DFT results

r²SCAN run on Sc5Rh6Au in Immm finished: electric field gradient (EFG) Vzz at gold nuclei = 3.70 ×10²¹ V/m², asymmetry parameter of the electric field gradient at Au = 0.51, absolute value of eQV_zz/h at the gold nucleus = 49.0 MHz, frequency of the uppermost Au NQR line = 25.5 MHz